{"compound": "L12 Pt3Pd", "method": "PBEsol", "remark": "doubtful", "phonon-limited resistivity at 300 K [μΩ cm]": 8.8}
{"compound": "W7Ir", "space_group": "Pm-3, No. 200", "method": "PBEsol", "phonon-limited resistivity at 300 K [μΩ cm]": 29.6}
{"compound": "MgPt2Ga", "space_group": "I4/mmm, No. 139", "method": "PBEsol", "phonon-limited resistivity at 300 K [μΩ cm]": 5.4}
{"compound": "YAu5", "space_group": "P-62m, No. 189", "method": "r²SCAN", "phonon-limited resistivity at 300 K [μΩ cm]": 32.2}
{"compound": "LaZnInGa2", "space_group": "Imm2, No. 44", "method": "PBEsol", "phonon-limited resistivity at 300 K [μΩ cm]": 22.6}
{"compound": "Rh2PdSi2", "space_group": "P4/mbm, No. 127", "method": "r²SCAN", "phonon-limited resistivity at 300 K [μΩ cm]": 17.9}
{"compound": "SnPtGe", "space_group": "F-43m", "method": "r²SCAN", "phonon-limited resistivity at 300 K [μΩ cm]": 18.7}
{"compound": "Y2S", "space_group": "P4/nmm, No. 129", "method": "r²SCAN", "phonon-limited resistivity at 300 K [μΩ cm]": 57.6}
{"compound": "BaSrZnGa", "space_group": "R3m, No. 160", "method": "r²SCAN", "phonon-limited resistivity at 300 K [μΩ cm]": 111.6}
{"compound": "SrPt3Ga2", "space_group": "P6/mmm", "method": "r²SCAN", "phonon-limited resistivity at 300 K [μΩ cm]": 10.4}
{"compound": "TiW", "space_group": "Cmmm, No. 65", "method": "PBEsol", "phonon-limited resistivity at 300 K [μΩ cm]": 19.4}
{"compound": "Pt3Pd5", "space_group": "R-3m, No. 166", "system": "on the lattice of Pt3Ag5", "method": "PBEsol", "phonon-limited resistivity at 300 K [μΩ cm]": 14.6}